First-principles data

compound, space group, method, result
RbScS2, R-3m, r2SCAN meta-GGA, minimum scandium–sulfur bond distance d_min 2.62 angstrom; minimum rubidium–sulfur bond distance d_min 3.27 angstrom
HfHCl3, Ima2, r²SCAN+rVV10, minimum hafnium–hydrogen bond distance d_min 1.89 angstrom; minimum hafnium–chlorine bond distance d_min 2.33 angstrom
Sr4AlRuO8, Cmmm, r2SCAN meta-GGA, minimum aluminum–oxygen bond distance d_min 1.91 angstrom; minimum ruthenium–oxygen bond distance d_min 1.93 angstrom; minimum strontium–oxygen bond distance d_min 2.47 angstrom
CaAlH5, P21/c, r2SCAN meta-GGA, minimum aluminum–hydrogen bond distance d_min 1.68 angstrom; minimum calcium–hydrogen bond distance d_min 2.28 angstrom